Simulation summary

Calculations on an unsupported 2-cation-layer (010) slab cleaved from ferroelectric o-Hf₀.₅Zr₀.₅O₂ (Pca21) (polar axis c, Hf and Zr in alternate planes, bare) with r2SCAN+rVV10 (remark: the same calculation in HSE06 missed its lab check; it may have no barrier to the lower form; only metastable; the k-mesh can miss a band edge) yield an ionisation potential from the bulk valence band maximum averaged over the two faces of 7.25 eV.

Calculations on a free-standing (111) film of 6 cation layers cut from monoclinic (P21/c) HfO2 (bare, doped with 2 N for O and 1 O vacancy per 49 Å² cell, dopants in the second cation layer) with one-shot HSE06 on r2SCAN+rVV10 orbitals and geometries (remark: not checked against measurements; includes a lasting rearrangement of the host; includes a move of the O vacancy to the surface; the k-mesh can miss a band edge) yield a dopant-side surface ionization potential of 6.94 eV, an ionization energy (IE) on the side opposite the dopants of 7.71 eV, an electron affinity of the surface near the dopants of 1.94 eV, an EEA at the face opposite the dopant side of 2.72 eV and a calculated bandgap energy (counting any surface states) of 4.99 eV.

With one-shot HSE06 on r2SCAN+rVV10 orbitals and geometries, we obtain for a free-standing (011̄1) La₂O₃ slab (hexagonal, P-3m1) comprising 6 cation layers (indexed on a 3.9 × 3.9 × 6.1 Å cell, 2×1 cell, with 3 NH3 taken up on each face per 55 Å² cell) (remark: not checked against measurements; some molecules are loosely bound and turn easily; sensitive to the arrangement of H; the k-mesh can miss a band edge) an energy from the valence band maximum to the vacuum level (average of both surfaces) of 4.90 eV, a depth of the conduction band minimum below the vacuum level, averaged over both faces of 0.69 eV and a calculated bandgap energy (counting any surface states) of 4.21 eV.